Calculated properties

DFT-HSE06 run on diamond cubic Si [Fd-3m], interstitial Cd, charge +1, spin 1/2, about Td symmetry, nucleus: Cd with 10 Si at 2.53 to 2.80 Å, part of the defect and with the most spin (remark: this charge is never the stable one; probably depends on the cell's size) finished: net unpaired spin inside the atomic Voronoi polyhedron = 0.147 electrons, spin-up minus spin-down s occupation in the atom's PAW sphere = 0.132 electrons, p-orbital spin population in the atom's PAW sphere = 0.005 electrons